Simulation summary

In the lab, Na3Sb (P63/mmc) shows a band gap of 1.1 eV (α). Calculations on hexagonal Na3Sb [P63/mmc] (on the r2SCAN+rVV10 structure) with an optimally tuned hybrid with spin-orbit coupling yield a computed band gap of 1.29 eV.